First-principles data

1. TiN(111), with a full layer of NH in the places of the next N, reaction N-H* + AlMe2(OiPr) → N-AlMe(OiPr)* + CH4 (first ligand exchange), 0.93 nm² cell: r2SCAN+rVV10 Bader partial charge of the reacting nitrogen atom at the transition state -1.80 e, Bader partial charge of the reacting hydrogen atom at the transition state 0.34 e, Bader partial charge of the reacting aluminum atom at the transition state 2.48 e, Bader partial charge of the reacting carbon atom at the transition state -0.53 e
2. Nb(110) clean surface, reaction N2H4 → NHNH2* + H* (dissociative adsorption), A = 1.23 nm² per surface cell: r2SCAN+rVV10 Bader partial charge of the reacting nitrogen atom at the transition state -0.84 e, Bader partial charge of the reacting hydrogen atom at the transition state 0.02 e